compound & space group & system & theory & density of states within about 0.2 eV of the Fermi level [states/eV per atom] \\
\hline
V-Pd compound V$_4$Pd & #69 & at 4 gigapascals & GGA-PBEsol & 1.199 \\